Calculated properties

[DFT (r2SCAN)] CuInTiS3 (space group Cmcm): average Bader charge of Cu = 0.49 e, average Bader charge of In = 0.81 e, average Bader charge of Ti = 1.82 e, average Bader charge of S = -1.04 e
[DFT (r2SCAN)] Ra2GdAg5S6 (space group C2/m): average Bader charge of Ag = 0.33 e, average Bader charge of Ra = 1.52 e, average Bader charge of Gd = 1.94 e, average Bader charge of S = -1.11 e